Calculated properties

Calculations on Mg4SSe3 in Pm-3m (at 6 GPa) with PBEsol yield a volume of 18.1 Å³ per atom. With r2SCAN, we obtain for anti-Ruddlesden–Popper Ca4As2O in I4/mmm a bulk modulus of 62 GPa. Calculations on ZrTa2Pd3Zn6 in Imm2 with HSE06 yield a volume of 15.5 Å³ per atom. With HISS, we obtain for zinc orthovanadate (Zn3V2O8) in P-1 a transverse speed of sound in a polycrystal of 2.776 km/s and an elastic Debye temperature of 399.7 K.